First-principles data

ordered Ga0.5Al0.5P (R3m), at 0.5 GPa
functional: DFT-PBE
lattice constant a: 3.886 Å
lattice constant c: 19.03 Å
density: 3.175 g/cm³
mean distance to the nearest neighbour: 2.378 Å
mean distance from the P site to its 4 nearest neighbours: 2.379 Å

Ag3Zn3Sn2 (Pm)
functional: DFT (r2SCAN)
lattice constant a: 5.680 Å
lattice constant b: 4.315 Å
lattice constant c: 6.165 Å
density: 8.322 g/cm³
mean distance to the nearest neighbour: 2.736 Å
β of the conventional cell: 91.10 °

Fe6PtGe (P4/mmm), -1.6% uniaxial strain along [001]
functional: DFT-PBE
lattice constant a: 3.792 Å
lattice constant c: 6.922 Å
density: 10.06 g/cm³
mean distance to the nearest neighbour: 2.548 Å
shortest distance from Fe to its first shell of neighbours: 2.528 Å
longest distance from Fe to its first shell of neighbours: 2.681 Å

Ho4Gd8Fe2Hg3 (I4/mmm)
functional: PBE+U
lattice constant a: 9.677 Å
lattice constant c: 10.01 Å